Calculated properties

formula & space group & method & energy of mixing from Ga3AlN4 and In3AlN4 in the Cm structure [meV/atom] \\
\hline
In$_{2}$GaAlN$_{4}$ & Cm, No. 8 & MACE-MPA-0 (machine-learned potential) & 22.87 \\